rhombohedral AlBa2Zn [R3m, No. 160]; HISS; density of states within about 0.2 eV of the Fermi level: 0.955 states/eV per atom; mean Fermi velocity: 2.315 10⁵ m/s
trigonal C4Hf2NbSi [P3m1, No. 156], lattice fixed to that of NbTi2SiC4; DFT-r2SCAN; density of states within about 0.2 eV of the Fermi level: 0.345 states/eV per atom